DFT results

[PET-OMat-S (machine-learned potential)] Cd3Nb4 in I4/mmm: ΔHf = 0.2 eV atom⁻¹
[PET-OMat-S (machine-learned potential)] UCs2Cl6 in P-3m1: ΔHf = -2.1 eV atom⁻¹; vs experimental value: formation enthalpy = -476.7 kcal/mol (298 K, solution calorimetry)
[PET-OMat-S (machine-learned potential)] Hf2ZrVN4 in Pmmm: ΔHf = -1.6 eV atom⁻¹
[SCAN] Nb2CaSe6 in C2/m (remark: doubtful: it includes the strain energy of another functional's geometry): ΔHf = -1.0 eV atom⁻¹
[vdW-DF-cx] PtSnS3Se in Pm (remark: doubtful: it includes the strain energy of another functional's geometry): ΔHf = -0.6 eV atom⁻¹
[MS1] ordered TaTe0.25S1.75 in R3m (remark: doubtful: it includes the strain energy of another functional's geometry): ΔHf = -0.9 eV atom⁻¹
[DFT-r2SCAN] MgSrBaS2I2 in Cmmm: ΔHf = -2.1 eV atom⁻¹
[DFT-r2SCAN] CoLaSi2 in Cmcm: ΔHf = -0.7 eV atom⁻¹
[SOGGA] Ni7Si in Fm-3m: ΔHf = -0.3 eV atom⁻¹
[DFT (LDA)] Al2CdTe4 in P-42m: ΔHf = -0.4 eV atom⁻¹
[r²SCAN+D3(BJ)] Ga7P5Sb2 in R3m (remark: doubtful: it includes the strain energy of another functional's geometry): ΔHf = -0.4 eV atom⁻¹
[DFT-HSE06] PbRb2Sb2 in Ibam: ΔHf = -0.3 eV atom⁻¹
[DFT-HSE06] elpasolite LaLiCs2I6: ΔHf = -1.7 eV atom⁻¹
[DFT-PBEsol] GaCuOS in P21/c: ΔHf = -1.0 eV atom⁻¹
[DFT-HSE06] AlRh2YGe in P4/nmm (remark: doubtful: it includes the strain energy of another functional's geometry): ΔHf = -1.1 eV atom⁻¹
[DFT (LDA)] ZnRhMg5 in P4/mmm: ΔHf = -0.2 eV atom⁻¹
[SevenNet-0 (machine-learned potential)] BaCsAs in P-62m: ΔHf = -0.6 eV atom⁻¹
[MS-PBEl] SnCuAg in I4/mmm: ΔHf = 0.0 eV atom⁻¹
[TM] InTlLaSbSe4 in P2/m: ΔHf = -0.8 eV atom⁻¹
[DFT (LDA)] SnHf4Se6Te4 in P3m1 (remark: doubtful: it includes the strain energy of another functional's geometry): ΔHf = -0.9 eV atom⁻¹
[DFT-PBEsol] Ga2PtMn in P4/mmm (remark: not the ground state): ΔHf = -0.3 eV atom⁻¹
[DFT-PBEsol] CaCo2AsP in I4mm: ΔHf = -0.8 eV atom⁻¹
[TPSS] TiHf2S2Se4 in P-3m1 (remark: doubtful: it includes the strain energy of another functional's geometry): ΔHf = -1.3 eV atom⁻¹
[rev-vdW-DF2] CH2As4 in P1: ΔHf = 0.4 eV atom⁻¹
[PET-OMat-S (machine-learned potential)] AuInS in R-3m: ΔHf = 0.0 eV atom⁻¹
[SevenNet-0 (machine-learned potential)] ordered LiSn0.5Ge0.5Te2 in Cm: ΔHf = -0.5 eV atom⁻¹
[PET-OMat-S (machine-learned potential)] RhCa2 in Fm-3m: ΔHf = -0.2 eV atom⁻¹
[GAM] TiIn2KCl6 in R3 (remark: doubtful: it includes the strain energy of another functional's geometry): ΔHf = -1.3 eV atom⁻¹
[PBEsol+D3(BJ)] Cu2HPTe4 in P1 (remark: doubtful: it includes the strain energy of another functional's geometry): ΔHf = 0.2 eV atom⁻¹
[DFT-HSE06] InZnPSe in R3m: ΔHf = -0.6 eV atom⁻¹
[DFT-r2SCAN] Cu3NiCo in Imm2: ΔHf = 0.1 eV atom⁻¹
[r²SCAN+rVV10] ordered HfSe0.5S0.5 in P-3m1: ΔHf = -1.4 eV atom⁻¹